Within DD-RSH-CAM, Ta on the In site in hexagonal InN is found to have a closest tantalum–nitrogen distance, charge state +2 of 1.95 angstrom and a Ta dopant offset from the lattice site at q = +2 of 0.01 angstrom. Within DD-RSH-CAM, Ta on the B site in c-BN is found to have a closest tantalum–nitrogen distance, charge state +2 of 1.84 angstrom, a Ta dopant offset from the lattice site at q = +2 of 0.03 angstrom, a closest tantalum–nitrogen distance, charge state +1 of 1.87 angstrom, a Ta dopant offset from the lattice site at q = +1 of 0.03 angstrom, a closest tantalum–nitrogen distance, charge state 0 of 1.90 angstrom and a Ta dopant offset from the lattice site at q = 0 of 0.02 angstrom. Within DD-RSH-CAM, Ta on the Si site in alpha-Si3N4 (P31c, #159) (on the 6c site with 4 N neighbours at a mean 1.74 Å) is found to have a closest tantalum–nitrogen distance, charge state -3 of 1.99 angstrom, a Ta dopant offset from the lattice site at q = -3 of 0.37 angstrom, a closest tantalum–nitrogen distance, charge state -4 of 1.98 angstrom, a Ta dopant offset from the lattice site at q = -4 of 0.70 angstrom, a closest tantalum–nitrogen distance, charge state -5 of 1.96 angstrom and a Ta dopant offset from the lattice site at q = -5 of 0.74 angstrom. Ta on the Al site in YAl3N4 (Cm, #8) (an ordered alloy, on the 2a site with 4 N neighbours at a mean 1.95 Å) was studied in HSE06 hybrid DFT, where its closest tantalum–nitrogen distance, charge state +2 equals 1.91 angstrom, its Ta dopant offset from the lattice site at q = +2 equals 0.06 angstrom, its closest tantalum–nitrogen distance, charge state +1 equals 1.93 angstrom, its Ta dopant offset from the lattice site at q = +1 equals 0.15 angstrom, its closest tantalum–nitrogen distance, charge state 0 equals 1.93 angstrom and its Ta dopant offset from the lattice site at q = 0 equals 0.24 angstrom.